Calculated properties

compound & symmetry & case & functional & lattice strain perpendicular to the (001) planes [%] \\
\hline
bilayer nickelate La3Ni2O6 & - & -2.4% equibiaxial strain in (001) & r²SCAN & 1.684 \\
Ti4TaAl5 & P4/mmm & -1.6% biaxial strain in the (001) plane & r²SCAN & 1.525 \\
Ti2Cr & I4/mmm & -3% equibiaxial strain in (001) & r²SCAN & 3.394 \\
scheelite LuNbO4 & - & +2.4% equibiaxial strain in (001) & HSE06 & -1.418 \\
MnFe2Pt2Pd5 & P4mm & -0.8% equibiaxial strain in (001) & PBEsol & 0.969 \\
Ca4Mg4Si3Ge & I4mm & +1% equibiaxial strain in (001) & HSE06 & -0.660 \\
CuSn3O4 & P4mm & -1% biaxial strain in the (001) plane & r2SCAN+rVV10 & 0.820 \\
TiVO4 & I-4m2 & -1.5% biaxial strain in the (001) plane & r²SCAN & 2.659 \\
YbScRh2Te2 & P-4m2 & +0.5% equibiaxial strain in (001) & r²SCAN & -0.393 \\
YCu2Sn2 & P4/nmm & +2% equibiaxial strain in (001) & r²SCAN & -2.094 \\
SnHgZn2S4 & I-42m & -2% equibiaxial strain in (001) & HSE06 & 2.448 \\
BeO & P4_2/mnm & +0.5% equibiaxial strain in (001) & PBEsol & -0.245 \\